We ran DFT-PBEsol on U2MoWB8 (uranium molybdenum tungsten boride) (space group No. 38) and found that its mean W–neighbor distance (11 nearest neighbors) is 2.396 Å.